CuAgRb2Te2 (space group P-6m2, #187) / DFT (r2SCAN) / average volume per atom 33.0 Å³ per atom
PdNb2 (space group Fmmm, #69), under biaxial strain of -0.5% in the (100) plane / PET-MAD-S 1.6 (machine-learned potential) / average volume per atom 16.9 Å³ per atom